Computed values

r2SCAN+rVV10 gives Ru adatom on a free-standing GaS monolayer containing a single top-layer S vacancy (remark: this method missed its lab check) a binding energy at the global-minimum site with respect to the free atom, positive if bound of 6.90 eV, an energy at the most stable site relative to bulk Ru of -0.23 eV and an energy relative to an adatom on the pristine sheet at its deepest site of -5.41 eV.
LAK on r2SCAN geometries gives an O atom (bonded to 1 In and 2 Ga at 1.84 to 2.18 Å) in amorphous InGaO_x (In/Ga = 1/1) (defect-free quenched configuration #3) (remark: such values missed their lab check; a learned potential made the glass) a NQCC C_Q for ¹⁷O of 5.32 MHz.
optB88-vdW//rev-vdW-DF2 predicts that the reaction Ti(CH3CH(CH3)O)* + H* → Ti* + CH3CH(CH3)OH* on N/Ti-terminated TiN(100) (remark: this method puts whole depositions too far uphill) has a ΔE<sub>rxn</sub> (species adsorbed separately) of 1.54 eV.
r2SCAN+rVV10 gives atomic O adsorbed on bare β-Si3N4(0001) (coverage 0.67 per nm²) (remark: the surface is metastable, as it has a lower form; a bond of the surface opens) a surface preparation energy (distortion to the adsorption geometry) of 4.33 eV, an E<sub>int</sub> between the deformed adsorbate and surface of -8.75 eV, a ΔE<sub>c</sub>,nl on adsorption (nonlocal dispersion term) of -0.09 eV, a ΔZPE of adsorption of 0.10 eV and a highest adsorbate harmonic frequency of 871 1/cm.
PBE0-D3(BJ)//ωB97X-D3(BJ) gives the gas-phase abstraction Al(CH3)2Cl + OH → Al(CH2)(CH3)Cl + H2O (remark: the same calculation in ωB97M-V missed its lab check on activation energies; the saddle lies below the separated products) an enthalpy of activation at 298 K (doublet pathway, from separated reactants) of -113.9 kJ/mol.
r2SCAN on r2SCAN+rVV10 geometries predicts that one triplet O2 molecule in porous OSG (SiCOH) network of composition Si<sub>27</sub>C<sub>18</sub>O<sub>45</sub>H<sub>54</sub> with three Si atoms for every two methyl groups (diffusion bottleneck in a single cell, its center 2.79 Å from the closest atom of the guest-free glass, closest contact d(O–H) = 2.81 Å) (remark: not checked against measurements; the glass is a bond-switching model; the search can miss sites where the gas takes an electron or reacts; the top is approximate, as no saddle converged) has an energy barrier for permeation from the gas phase to the highest saddle point on the most favourable path through the glass of -0.04 eV and a diffusion energy barrier ΔE<sub>diff</sub> (top of the easiest pathway through the glass, with the lowest-energy site as zero) of 0.05 eV.
RPBE//rev-vdW-DF2 gives Ti(CH<sub>3</sub>)<sub>2</sub>Cl<sub>2</sub>(ads) → Ti(CH<sub>3</sub>)Cl<sub>2</sub>(ads) + CH<sub>3</sub>(ads) on Al<sub>3</sub>Ti(110) with Al termination (remark: this method puts whole depositions too far uphill) a ΔE<sub>rxn</sub> (species adsorbed separately) of 0.08 eV.
RPBE + transition-state theory with a kT/h prefactor gives a Si dangling bond (backed by three Si, a centre of the Pb family) near the interface of SiO<sub>2</sub>/Si(001) (model 2) (1.1 Å into the Si from interface 1, total charge 0, reaction: Si• + H2 → Si-H + H) (remark: one path at one site in one model; the released atom ends up bonded, not free; the same calculation in HSE06 missed its lab check) a log10 of the zero-point-energy-corrected forward reaction frequency in Hz (s⁻¹) at 125 °C of 5.1 and a log10 of the zero-point-energy-corrected forward reaction frequency in Hz (s⁻¹) at 400 °C of 8.5.
r2SCAN+rVV10 gives a Si atom (bonded to H and 3 Cl, and to O of the surface) of intact adsorbed SiHCl3 on clean α-Al<sub>2</sub>O<sub>3</sub>(0001) slab (surface coverage 0.73 nm⁻²) (remark: at best metastable, as a reacted form is lower; a bond of the surface opens) a silicon–hydrogen bond length of 1.66 Å, a shortest Si-Cl bond distance of 2.05 Å, a largest bond length d(Si–Cl) of 2.36 Å, an adsorbate–substrate bond distance d(Si–O) of 1.67 Å and a height relative to the topmost heavy atom of the surface before adsorption of 2.1 Å.
scalar-relativistic r2SCAN gives a single gas-phase pair of neutral Be and W atoms (lowest state identified, negative values mean the tungsten end is negative) a dipole moment at a separation of 1 Å of 2.96 D, a dipole moment at a separation of 1.1 Å of 2.90 D, a dipole moment at a separation of 1.2 Å of 2.68 D, a dipole moment at a separation of 1.3 Å of 0.79 D, a dipole moment at a separation of 1.4 Å of 1.11 D and a dipole moment at a separation of 1.5 Å of 1.14 D.
scalar-relativistic LDA predicts that a single gas-phase pair of neutral Lu and Au atoms (lowest electronic state obtained, classical binary collision, repulsive part of the potential only, energy in the centre-of-mass frame) (remark: not checked against measurements) has a momentum-transfer cross section at 100 eV of 5.30 Å², a momentum-transfer cross section at 300 eV of 3.56 Å², a momentum-transfer cross section at 1000 eV of 2.16 Å² and a momentum-transfer cross section at 3000 eV of 1.28 Å².
PBE0-D3(BJ)/SMD//B3LYP-D4 with no outer waters and a literature proton hydration energy gives the deprotonation of [ZrCl(OH)<sub>3</sub>(H<sub>2</sub>O)<sub>2</sub>] to [ZrCl(OH)<sub>4</sub>(H<sub>2</sub>O)]⁻ and H⁺ in aqueous solution (remark: the same calculation in ωB97M-V/SMD missed its lab check; the method's mean absolute error on like measurements is 4.1 log units) a negative base-10 logarithm of the acid dissociation constant at 25 °C of 9.1.
r2SCAN+rVV10 gives the reaction Zn(C2H5)* + F* + Zn(C2H5)2(g) → Zn(C2H5)2* + ZnF(C2H5)(g) at a top Zn atom (originally bonded to 4 F and 1 O) on surface-fluorinated wurtzite ZnO(10-10), θ(F) = 11.9 nm⁻² (1.34 nm² surface cell) (remark: not checked against measurements; a state may be metastable; the surface is metastable, as it has a lower form) a reaction energy of the ligand uptake step of 0.46 eV.
r2SCAN predicts that InAs:Se (F-43m, N_Se = 5.6×10²⁰ cm⁻³, 3.12% of As sites) (periodic impurity array (q = 0), undoped r2SCAN+rVV10 latt. params., w/o SOC) (remark: not checked against measurements) has a scattering potential of the dopant for conduction electrons (product of cell volume and r.m.s. matrix element, wave vector change 0.90 Å⁻¹, 1.27 eV from the band edge) of 47 eV Å³.
HSE06 on r2SCAN geometries gives an O atom (bonded to 1 In, 1 Ga and 2 Zn at 1.85 to 2.20 Å) in a-In–Ga–Zn–O with cation ratio In:Ga:Zn = 2:1:2 (defect-free quenched configuration #4) (remark: such values missed their lab check; a learned potential made the glass) a NQCC C_Q for ¹⁷O of -2.45 MHz.
PBEsol + Boltzmann transport with a constant mean free path predicts that KHg<sub>2</sub> in Imma, no. 74 (relaxed using the r2SCAN functional, a the shortest axis and c the longest) (remark: not checked against measurements) has a three-axis-averaged transverse orbital Δρ/ρ(0) at Bℓ = 100 T nm (ℓ the mean free path) of 1.9 %, a three-axis-averaged transverse orbital Δρ/ρ(0) at Bℓ = 1000 T nm (ℓ the mean free path) of 44 %, an orbital LMR at B × MFP = 100 T nm (mean of three axes) of 1.6 % and an orbital LMR at B × MFP = 1000 T nm (mean of three axes) of 26 %.
HSE06 predicts that a B<sub>i</sub> center in diamond cubic silicon (total spin moment of 0 μB in the +1 charge state and 1 μB in the 0 charge state) (remark: one charge is never the lowest (negative U); the carrier changes its orbital on the way; such barriers missed their lab check, and real ones can be far lower) has a classical h⁺ capture barrier (CCD curve crossing, q<sub>initial</sub> = 0) of 0.14 eV.
PBEsol on HSE06 geometries gives a P<sub>Ga</sub> center in zinc-blende gallium(III) arsenide in F-43m, no. 216 (charge +1, spin 1/2, about C3v symmetry, nucleus: As with 4 Ga at 2.45 to 2.46 Å, 3.99 Å from the atom with the most spin, mean of 6 alike) (remark: the isotropic part lacks core polarization; in a test radical the isotropic part was over 25% off the all-electron value) an isotropic part of the ⁷⁵As hyperfine interaction of 48.6 MHz and a ⁷⁵As dipolar hyperfine coupling A<sub>dip</sub> (A∥ = A<sub>iso</sub> + 2A_dip) of 3.03 MHz.
RPBE predicts that a Cl<sub>i</sub> center in platinum silicide (PtSi) in Pnma, no. 62 (remark: not checked against measurements; the crystal distorts easily, so it may depend on the cell; a host atom left its site as it relaxed) has a formation energy above that of the most favorable Cl site, at the Pt-rich extreme where the formation energy of a native defect falls to zero of 2.76 eV, a formation energy above that of the most favorable Cl site, at the Si-rich extreme where the formation energy of a native defect falls to zero of 2.41 eV and a formation energy above that of the most favorable Cl site, for chemical potentials at the middle of their allowed range of 2.47 eV.
a collision-limit estimate on r2SCAN-D4//PBE0-D3(BJ) gives the gas-phase reaction BMeCl2 → BCl2 + Me (remark: not checked against measurements) a log10 of the upper-bound first-order rate constant (s⁻¹) in the high-pressure limit at 200 °C of -26.9, a log10 of the upper-bound first-order rate constant (s⁻¹) in the high-pressure limit at 300 °C of -19.0 and a log10 of the upper-bound first-order rate constant (s⁻¹) in the high-pressure limit at 400 °C of -13.4.
HSE06 on r2SCAN geometries gives an In atom (bonded to 5 O at 2.11 to 2.27 Å) in amorphous In-Ga-Zn oxide (In:Ga:Zn = 3:1:1) (defect-free, quenched sample 1) (remark: such values missed their lab check, which had only other elements; a learned potential made the glass) a quadrupole coupling constant C_Q of ¹¹⁵In of -115 MHz.
r2SCAN+rVV10 predicts that an unsupported 6-cation-layer (100) slab cleaved from ferroelectric o-HfO<sub>2</sub> (Pca21) (bulk P along [001], H<sub>2</sub>O surface density of 4 per 25 Å² on each of the two faces) (remark: not checked against measurements) has an average net Bader charge of surface H<sub>2</sub>O not coordinated to any cation of 0.00 e.
transition-state theory on ωB97M-V//PBE0-D3(BJ) gives the gas-phase reaction Sb(SiMe3)3 + H2O → Sb(SiMe3)2(OH) + SiHMe3 (remark: not checked against measurements; the barrier from the reactants' complex may be much higher) a log10 of the pseudo-first-order rate constant in s⁻¹ at 100 Pa of co-reactant and 200 °C of -22.6, a log10 of the pseudo-first-order rate constant in s⁻¹ at 100 Pa of co-reactant and 300 °C of -18.1 and a log10 of the pseudo-first-order rate constant in s⁻¹ at 100 Pa of co-reactant and 400 °C of -15.0.
HSE06 gives LuRhIn in Pnma, no. 62 (crystal structure from r2SCAN, cell edges b, a, c in order of increasing length) a ⟨v<sub>F</sub>⟩ of 6.41 ×10⁵ m/s.